First-principles data

Formula; System; Method; Remark; q_B(reacting Ru, TS) from Bader charge analysis [e]; q_B(reacting Mo, TS) from Bader charge analysis [e]; q_B(reacting Cl, TS) from Bader charge analysis [e]
clean Ru(0001) surface; "reaction MoO2Cl2 → MoO2Cl* + Cl* at a full inhibitor layer of acetic acid (bound by AcOH → C2H3O2* + ½ H2; 7.6 per nm²), surface cell area 1.57 nm²"; r2SCAN+rVV10; the inhibitors move aside, over an unknown barrier; 0.11; 2.49; -0.53